Calculated properties

substrate-free 1L 2H-MoSe2 containing an intralayer C interstitial
functional: HSE06
remark: the same atoms are lower as another defect; such sites, shapes and spins missed their lab check
net magnetic moment from spin at q = 0: 0.0 μB
d_min(C–Mo) in charge state 0: 2.06 Å
atomic charge of C by Bader partitioning, total charge 0: -0.73 e
net magnetic moment from spin at q = -1: 1 μB
d_min(C–Mo) in charge state -1: 2.07 Å
atomic charge of C by Bader partitioning, total charge -1: -0.73 e

isolated chromium adatom on an unsupported 2H-WS2 monolayer
functional: HSE06
remark: such sites, shapes and spins missed their lab check
net magnetic moment from spin at q = +1: 5 μB
d_min(Cr–S) in charge state +1: 2.48 Å
vertical distance of Cr above the outermost atomic plane, charge +1: 1.63 Å
atomic charge of Cr by Bader partitioning, total charge +1: 0.89 e
net magnetic moment from spin at q = 0: 6 μB
d_min(Cr–S) in charge state 0: 2.59 Å

a Si vacancy near the interface of SiO2 on Si(110), 2.9 Å into the Si from interface 1, at a site bonded to 4 Si
functional: HSE06
remark: one site in one model
total spin magnetisation in charge state -2: 0.00 μB
shortest Si···Si separation across the vacancy, charge state -2: 2.56 Å

oxygen vacancy near the HfO2/Si(001) interface, d = 1.1 Å into a-HfO2 from interface #1, Si(001) (upper face)/HfO2, site CN = 2 (Hf) + 1 (Si)
functional: HSE06
remark: one site in one model
total spin magnetisation in charge state 0: 0.00 μB
d_min(Si-Hf) across the vacancy, q = 0: 3.08 Å

adsorbed Ni atom (Ni_ad) on free-standing monolayer 1T-SnS2
functional: HSE06
remark: such sites, shapes and spins missed their lab check
net magnetic moment from spin at q = +2: 2 μB
d_min(Ni–S) in charge state +2: 2.24 Å
vertical distance of Ni above the outermost atomic plane, charge +2: 1.15 Å
atomic charge of Ni by Bader partitioning, total charge +2: 0.92 e
net magnetic moment from spin at q = +1: 1 μB
d_min(Ni–S) in charge state +1: 2.21 Å

substitutional O on the Te site in freestanding 2H-MoTe2 monolayer
functional: HSE06
remark: may be a broken-symmetry spin state; such sites, shapes and spins missed their lab check
net magnetic moment from spin at q = -1: 1 μB

CO at an selenium site in freestanding monolayer 2H-WSe2
functional: HSE06
remark: such sites, shapes and spins missed their lab check
net magnetic moment from spin at q = +1: 1 μB
net magnetic moment from spin at q = 0: 0.0 μB
net magnetic moment from spin at q = -1: 1 μB
net magnetic moment from spin at q = -2: 0.0 μB

Si dangling bond (backed by two Si and one Ge) with added F near the interface of HfO2/SiO2 on Si0.75Ge0.25(001) strained to Si, 0.5 Å into the Si0.75Ge0.25 from interface 1, its upper (001) face against SiO2
functional: HSE06
remark: one site in one model
total spin magnetisation in charge state 0: 0.00 μB
d_min of the F atom (bond to Si, q = 0): 1.609 Å
IAO charge of the F atom, charge state 0: -0.54 e

monolayer phosphorene (free-standing) containing C_P
functional: HSE06
remark: such sites, shapes and spins missed their lab check
net magnetic moment from spin at q = -1: 0.0 μB
d_min(C–P) in charge state -1: 1.78 Å
atomic charge of C by Bader partitioning, total charge -1: -2.05 e

one P atom on free-standing monolayer h-BN with a divacancy, in the landing configuration
functional: rev-vdW-DF2 on r2SCAN+rVV10 geometries
remark: bonds of the sheet break open
total magnetic moment: 1 μB

CH occupying one selenium site in suspended monolayer InSe
functional: HSE06
remark: such sites, shapes and spins missed their lab check
net magnetic moment from spin at q = +1: 0.0 μB
net magnetic moment from spin at q = 0: 1 μB
net magnetic moment from spin at q = -1: 0.0 μB

W substituting for In, with H added, near the a-HfO2/a-In3GaZn2O8 interface, 3.0 Å into the a-In3GaZn2O8 from interface 1
functional: HSE06
remark: one site in one model; the passivant doesn't stay bonded at the defect
total spin magnetisation in charge state +4: 0.00 μB

a Ge dangling bond (backed by three Ge) near the interface of HfO2 on Ge(001), 0.4 Å into the Ge from interface 1, the upper (001) face of Ge against HfO2
functional: HSE06
remark: one site in one model
total spin magnetisation in charge state -1: 0.00 μB
length of the shortest bond formed by the Ge atom, with Ge, in the -1 charge state: 2.498 Å
IAO charge of the Ge atom, charge state -1: -0.04 e

a Ga vacancy near the interface of Al2O3 on GaN(0001), 0.8 Å into the GaN from interface 1, the Ga face, (0001), of GaN against Al2O3, at a site bonded to 3 N + 1 O
functional: HSE06
remark: one site in one model; the defect moves or rebonds away from this site
total spin magnetisation in charge state +2: 1 μB
shortest N···N separation across the vacancy, charge state +2: 1.19 Å
maximum on-site spin moment from Hirshfeld partitioning, on N, charge state +2: 0.60 μB

interstitial H near the interface of amorphous HfO2 on monolayer WS2, 0.4 Å into the monolayer WS2 from interface 2, bonded to 1 O at charge +1, bonded to 1 Hf at charge -1
functional: HSE06+D3(BJ)
remark: one site in one model
total spin magnetisation in charge state -1: 0.00 μB
d_min of the H atom (bond to Hf, q = -1): 1.898 Å
IAO charge of the H atom, charge state -1: -0.36 e

interstitial O near the interface of amorphous HfO2 on amorphous SiO2, 0.3 Å into the amorphous HfO2 from interface 2, bonded to 2 O at charge +2, bonded to 1 Hf + 1 Si at charge -2
functional: HSE06
remark: one site in one model; its depth differs with its charge
total spin magnetisation in charge state -2: 0.00 μB
d_min of the O atom (bond to Si, q = -2): 1.605 Å
IAO charge of the O atom, charge state -2: -0.84 e

an O vacancy near the interface of amorphous Al2O3 on amorphous InGa3Zn2O8, 3.9 Å into the amorphous InGa3Zn2O8 from interface 2, at a site bonded to 2 Ga + 1 Zn
functional: HSE06
remark: one site in one model
total spin magnetisation in charge state 0: 0.00 μB
d_min(Ga-Zn) across the vacancy, q = 0: 2.51 Å

Si dangling bond (backed by three O) near the interface of nitrided SiO2 on Si0.75Ge0.25(110) strained to Si, 6.1 Å into the a-SiO2 from interface 1
functional: HSE06
remark: one site in one model
total spin magnetisation in charge state 0: 1 μB
d_min of the Si atom (bond to O, q = 0): 1.62 Å
IAO charge of the Si atom, charge state 0: 1.38 e
maximum on-site spin moment from Hirshfeld partitioning, on Si, charge state 0: 0.68 μB

isolated indium adatom on an unsupported 2H-MoS2 monolayer
functional: HSE06
remark: such sites, shapes and spins missed their lab check
net magnetic moment from spin at q = +1: 0.0 μB
d_min(In–S) in charge state +1: 3.01 Å
vertical distance of In above the outermost atomic plane, charge +1: 2.38 Å
atomic charge of In by Bader partitioning, total charge +1: 0.81 e
net magnetic moment from spin at q = 0: 1 μB
d_min(In–S) in charge state 0: 2.92 Å

an O vacancy near the interface of Al2O3 on 4H-SiC(0001), 0.8 Å into the amorphous Al2O3 from interface 1, the Si face, (0001), of 4H-SiC against Al2O3, at a site bonded to 1 Al + 1 Si
functional: HSE06
remark: one site in one model
total spin magnetisation in charge state 0: 0.00 μB
d_min(Si-Al) across the vacancy, q = 0: 2.57 Å

an O vacancy with added H near the interface of amorphous Al2O3 on bixbyite In2O3(001), 4.7 Å into the bixbyite In2O3 from interface 1
functional: HSE06
remark: one site in one model; the passivant doesn't stay bonded at the defect; its depth differs with its charge
total spin magnetisation in charge state +3: 0.00 μB
d_min of the H atom (bond to O, q = +3): 0.966 Å
IAO charge of the H atom, charge state +3: 0.37 e

O vacancy near the Si4O5N2-on-Si(001) interface after H addition to the defect, 0.3 Å into the a-Si4O5N2 from interface 1
functional: HSE06
remark: one site in one model
total spin magnetisation in charge state 0: 1 μB
d_min of the H atom (bond to Si, q = 0): 1.473 Å
IAO charge of the H atom, charge state 0: -0.18 e
maximum on-site spin moment from Hirshfeld partitioning, on Si, charge state 0: 0.48 μB

single oxygen vacancy flanked by 2 N that substitute for 2 O, near the interface of amorphous HfO2 on amorphous In2O3, 2.4 Å into the a-In2O3 from interface 1
functional: HSE06
remark: one site in one model
total spin magnetisation in charge state +1: 1 μB
maximum on-site spin moment from Hirshfeld partitioning, on N, charge state +1: 0.87 μB

one O2 molecule on free-standing monolayer h-BN with a six-atom hole (one ring) whose 6 rim atoms each carry one H, in its physisorption well
functional: RPBE-D3(0) on r2SCAN+rVV10 geometries
remark: the molecule can also react with the sheet
total magnetic moment: 2 μB

Ga vacancy with added 2 H near the interface of amorphous SiO2 on amorphous InGaZnO4, 2.6 Å into the a-InGaZnO4 from interface 1
functional: HSE06
remark: one site in one model
total spin magnetisation in charge state +3: 0.00 μB

H interstitial near the interface of pseudomorphic Al0.25Ga0.75N with GaN(0001), in GaN, 5.3 Å from the Ga-face GaN(0001)/Al0.25Ga0.75N interface (no. 1), bonded to 1 N for q = +1 and 3 Ga for q = -1
functional: HSE06
remark: one site in one model
total spin magnetisation in charge state 0: 1 μB
IAO charge of the H atom, charge state 0: 0.05 e
maximum on-site spin moment from Hirshfeld partitioning, on H, charge state 0: 0.36 μB

C_Si defect near the polar-face SiO2/4H-SiC interface, 0.8 Å into the 4H-SiC from interface 1, the Si face, (0001), of 4H-SiC against SiO2, at a site bonded to 3 C + 1 O
functional: HSE06
remark: one site in one model
total spin magnetisation in charge state 0: 0.00 μB
d_min of the C atom (bond to O, q = 0): 1.436 Å
IAO charge of the C atom, charge state 0: 0.28 e

interstitial H near the interface of amorphous Al2O3 on amorphous InGaZn4O7, 3.9 Å into the amorphous Al2O3 from interface 1, bonded to 1 O at charge +1, bonded to 2 Al at charge -1
functional: HSE06
remark: one site in one model
total spin magnetisation in charge state 0: 1 μB
IAO charge of the H atom, charge state 0: 0.04 e
maximum on-site spin moment from Hirshfeld partitioning, on H, charge state 0: 0.31 μB

an N vacancy near the interface of Si3N4 on the polar faces of Al0.25Ga0.75N, 1.2 Å into the amorphous Si3N4 from interface 1, the metal face, (0001), of Al0.25Ga0.75N against Si3N4, at a site bonded to 1 Ga + 2 Si
functional: HSE06
remark: one site in one model
total spin magnetisation in charge state -1: 0.00 μB
shortest Si···Si separation across the vacancy, charge state -1: 2.33 Å

oxygen vacancy with incorporated fluorine near the interface between amorphous Al2O3 and the amorphous In3GaZn2O8 beneath it, 0.4 Å into the a-Al2O3 from interface 2
functional: HSE06
remark: one site in one model
total spin magnetisation in charge state +1: 0.00 μB
d_min of the F atom (bond to Al, q = +1): 1.703 Å
IAO charge of the F atom, charge state +1: -0.51 e

an adatom of Ti on the S face on free-standing monolayer WSSe (Janus 2H)
functional: HSE06
remark: such sites, shapes and spins missed their lab check
net magnetic moment from spin at q = +2: 2 μB
d_min(Ti–S) in charge state +2: 2.44 Å
vertical distance of Ti above the outermost atomic plane, charge +2: 1.54 Å
atomic charge of Ti by Bader partitioning, total charge +2: 1.42 e
net magnetic moment from spin at q = +1: 3 μB
d_min(Ti–S) in charge state +1: 2.47 Å

freestanding monolayer β-antimonene with one adsorbed H atom
functional: HSE06
remark: such sites, shapes and spins missed their lab check
net magnetic moment from spin at q = +1: 0.0 μB
d_min(H–Sb) in charge state +1: 1.70 Å
vertical distance of H above the outermost atomic plane, charge +1: 0.90 Å
atomic charge of H by Bader partitioning, total charge +1: -0.25 e
net magnetic moment from spin at q = 0: 1 μB
d_min(H–Sb) in charge state 0: 1.73 Å